- rhombohedral Sc2BiAlO6 (R3, No. 146), neutral Sc-site vacancy (V_Sc) (site 1 of 2), supercell of 40 atoms: PBE mean outward relaxation of the nearest neighbours around the defect 0.183 Å, maximum host-atom displacement 0.593 Å
- 4H-Ag (P63/mmc), Co substituting for Ag (site 1 of 2), 1 in 36: LDA length of lattice vector a 2.829 Å, lattice constant c 9.189 Å, doped-site bond distance d_avg, averaged over the 12 nearest neighbours 2.781 Å, relative change in mean atomic volume -0.986 %
- trigonal ScAl3N4 (P3m1, No. 156): r²SCAN theoretical largest spacing between adjacent energy levels near the Fermi level 3.475 eV, theoretical electronic gap between occupied and empty levels 3.475 eV
- trigonal CdHgZnSe3 (P3m1, No. 156), (11-20)-oriented surface, t_film = 10.5 Å: r²SCAN (remark: doubtful: it includes the strain energy of another functional's geometry) surface formation energy 0.26 J m-2
- tetragonal AgPt (P4/mmm, No. 123): PBEsol (remark: doubtful: the cell and its end members may not have kept one structure) mixing energy relative to Pt and Ag in the Fm-3m structure 61.30 meV atom⁻¹
- α-Ga2O3, (0001)-oriented surface, t_film = 6.7 Å: r²SCAN theoretical minimum direct band gap 3.745 eV [measured: bulk Ga2O3 (α (corundum), R-3c): smallest direct gap 5.3 eV]
- PtPdGeSi (P21/m), (001) surface, 18.2 Å film: PBEsol work function 4.57 eV
- orthorhombic MnFeB2 (Pmn2_1, No. 31), (100)-oriented surface, t_film = 4.4 Å: PBEsol DOS within ~0.2 eV of EF 0.629 states/eV per atom, spin polarisation near the Fermi level -54.94 %, maximum local spin moment 2.300 μB
- NaScSTe (R3m): PBEsol Debye characteristic temperature from elastic data 307.7 K
- Ga2SeS, ultrathin sheet: HSE03 (remark: doubtful: it includes the strain energy of another functional's geometry) alloy formation energy referenced to the corresponding GaSe and GaS sheets 4.525 meV atom⁻¹
- rhombohedral HgIn (R-3m, No. 166), Si replacing In (Si_In), 4% Si doping, +2.4% biaxial strain in the (0001) plane: PBEsol DOS within ~0.4 eV of EF 0.399 states/eV per atom
- Bi6Se2STe6, ultrathin sheet: HSE06@PBE theoretical bandgap 1.41 eV
- Cu2CdSnTe2S2 (Fmm2): PBEsol+D3(BJ) theoretical electronic gap between occupied and empty levels 0.000 eV
- monoclinic CsK3Se6 (Cm, No. 8): PBEsol average Se nearest-neighbor distance 2.411 Å
- monoclinic Hf3S4Se2 (Cm, No. 8), ultrathin sheet, 2 ML: r²SCAN harmonic mean of the directional hole effective masses 0.238 m0
- WMoSe2Te2 (P3m1), neutral Te-on-Se antisite (site 1 of 4), 48-atom cell, from the pure elements: MACE-MPA-0 (machine-learned potential) (remark: doubtful: it includes the strain energy of another functional's geometry) E_f 0.67 eV
- WMoGeSi3 (P4mm), Nb substituting for Mo, 1 in 4: PBE+rVV10L DOS within ~0.4 eV of EF 0.201 states/eV per atom
- orthorhombic Ge2SiN4 (Imma, No. 74), neutral Ge-site vacancy (V_Ge) (4-fold site), supercell of 28 atoms: PBE (remark: doubtful: the cell, or its vacuum, may be too small for this result) mean outward relaxation of the nearest neighbours around the defect 0.271 Å, maximum host-atom displacement 0.413 Å
- monoclinic InSbTe3 (C2/m, No. 12): LDA theoretical bandgap 0.00 eV
- monoclinic Sr2Pb2As3Cl3 (Cm, No. 8): PBE average nearest-neighbor distance around As (CN = 6) 3.037 Å
- 2H-GaS, ultrathin sheet, layer count 1: r2SCAN+D3(BJ)-ATM electron effective mass m* 0.51 m0
- trigonal InAlPSb (P3m1, No. 156), (11-20)-oriented surface, t_film = 8.5 Å: r²SCAN (remark: doubtful: it includes the strain energy of another functional's geometry) surface formation energy 0.33 J m-2
- chalcopyrite ZnSnAs2 (I-42d, No. 122), (110)-oriented surface, t_film = 4.1 Å: PBEsol IP 5.13 eV
- Mg6HgSn (P4/mmm), neutral Hg vacancy, 32-atom cell, from the pure elements: r²SCAN (remark: doubtful: it includes the strain energy of another functional's geometry) E_f 1.58 eV
- ε-TiH2, (101)-oriented surface, t_film = 5.0 Å: LDA work function 4.50 eV
- LuZrAu4 (C2/m), (100) surface, 17.8 Å film: PBE mean NN distance 2.925 Å, distance between the top and bottom atomic planes of the slab 16.31 Å, shortest nearest-neighbor distance 2.859 Å
- monoclinic SnHfSiO6 (P2, No. 3): PBEsol electron effective mass m* 0.83 m0
- In3Sb3SeS5Te3, ultrathin sheet: PBEsol enthalpy of formation -0.34 eV/atom
- A15 Ta3Sn: LDA (remark: doubtful: the average over energy may be far from the value at the Fermi level itself, and can even change the other way) DOS within ~0.4 eV of EF 0.917 states/eV per atom
- monoclinic RbAuI3 (C2/m, No. 12): r²SCAN shortest nearest-neighbor distance 2.595 Å
- NbWS3Se, neutral Nb-site vacancy (V_Nb) in a sheet, relative to the pure elements, supercell of 36 atoms: r²SCAN (remark: doubtful: it includes the strain energy of another functional's geometry) E_f 6.99 eV
- orthorhombic Pd2Pt2Cd8Mg3Zn (Fmm2, No. 42): PBE average volume per atom 18.6 Å^3/atom